| Formula | Space group | Case | Theory | Remark | Quadrupole coupling eQVzz/h of ⁵⁵Mn [MHz] |
|---|---|---|---|---|---|
| wurtzite GaN | P6₃mc | (Al_Ga–Mn_Ga) defect complex, charge 0, spin 2, about Cs symmetry, nucleus: Mn with 4 N at 1.95 to 2.02 Å, part of the defect and with the most spin | PBEsol on HSE06 geometries | not checked against measurements | -36.7 |